First-principles data

Q: What does ωB97M-V/SMD//B3LYP-D4 give for hydrolysis of the Y–O bond in the Y2O3 cluster model Y(OH)F(H2O)-OY(OH)2(H2O) by H2O in aqueous solution (extra explicit H2O: 3, medium: pure water, reaction: hydrolysis) (remark: this method missed its lab check; the metal has fewer neighbors than in many solids, so may react far more easily than its film; the metal may hold too few waters; ωB97M-V's barriers on metals are below measured ones; forms with a further bridge, which can be much lower, were left out)?
A: The ΔΔG‡_solv (continuum model, 25 °C) is -22.6 kJ/mol and the ZPE contribution to ΔG‡ at 25 °C is 0.1 kJ/mol.